Within hybrid DFT (HSE06), interstitial Ag in amorphous Si3N4 (mean over sites) (remark: this method failed its lab check in oxides; a learned potential made the glass) is found to have a Hubbard correlation energy U_eff of the center with charge 0 of -0.64 eV.